According to r2SCAN, of the electrons alone, at long wavelengths, Pb3(CO3)2F2 in C2, No. 5 has a refractive index of 1.919 and a Δn of 0.179. At the r2SCAN, of the electrons alone, at long wavelengths level, CsSn2I5 in Cmmm shows a refractive index of 2.902 and a Δn of 0.617.